Calculated properties

We ran MACE-MPA-0 (machine-learned potential) on As at the Ge position (site 1 of 2) in Si4CGe3 in P-4m2 (sublattice concentration 1/12) and found that its substitution energy E_sub is -0.24 eV.
We ran MS1 on Li2AlGaTeSe3 in P1 (remark: doubtful: it includes the strain energy of another functional's geometry) and found that its ΔHf is -0.99 eV/atom.
When the (11-20) facet of CsBiSTe in R3m (8.7 Å thick) is calculated with PBEsol, the ionisation energy is 4.13 eV.
We ran PBEsol on In4Ga2SbP5 in C2/m and found that its electronic density of states near the Fermi level (within about 0.4 eV) is 0.438 states/eV per atom and its In2GaSb3–In2GaP3 mixing energy (C2/m endmembers as reference) is 9.689 meV/atom.
We ran PBEsol on Na2LiRh3S6 in R-3 (remark: doubtful) and found that its direction-averaged optical dielectric constant is 12.05 and its directionally averaged long-wavelength refractive index is 3.471.
When VPd3 in P63/mmc is calculated with PBEsol, the magnetic moment per atom is 0.26 μB per atom.
We ran r2SCAN on calcite LuBO3 in R-3c and found that its direction-averaged optical dielectric constant is 3.263, its directionally averaged long-wavelength refractive index is 1.806 and its ne − no is -0.080.
We ran SOGGA11 on ScIr2In in P4/mmm and found that its electronic density of states near the Fermi level (within about 0.4 eV) is 0.231 states/eV per atom.
We ran r2SCAN-L on Ge at the C position (site 2 of 2) in Hf4Ti2Al3C3 in C2/c (sublattice concentration 1/6) (remark: doubtful: it includes the strain energy of another functional's geometry) and found that its substitution energy E_sub is 3.53 eV.
We ran HSE06 on the (010) facet of Ca2ZrO4 in Pbam (9.8 Å thick) and found that its surface formation energy is 1.15 J m⁻².
When the (10-10) facet of MgCd2Se3 in P-3m1 (3.4 Å thick) is calculated with HSEsol, the theoretical bandgap energy is 1.51 eV.
We ran r2SCAN on the (010) facet of Hf6CN5 in Cmmm (6.8 Å thick) (remark: doubtful) and found that its workfunction is 2.06 eV.
When TaTi7N4 in C2/m (far pair) is calculated with r2SCAN, the electronic density of states near the Fermi level (within about 0.4 eV) is 0.458 states/eV per atom.
We ran r2SCAN on the (100) facet of CaZnGa3 in I-4m2 (6.2 Å thick) and found that its mean nearest-neighbour (NN) spacing is 2.675 Å, its film thickness t from the outermost nuclear positions is 4.688 Å and its shortest interatomic contact is 2.530 Å.
We ran vdW-DF3-opt1 on Te at the P position (next to 1 Al and 3 In) in InAl3P2As2 in P3m1 (sublattice concentration 1/18) (remark: doubtful: it includes the strain energy of another functional's geometry) and found that its substitution energy E_sub is 1.37 eV.
We ran SevenNet-l3i5 (machine-learned potential) on Sr2Cu in C2/m and found that its lowest zone-centre optic mode frequency (negative when imaginary) is 51.16 cm⁻¹.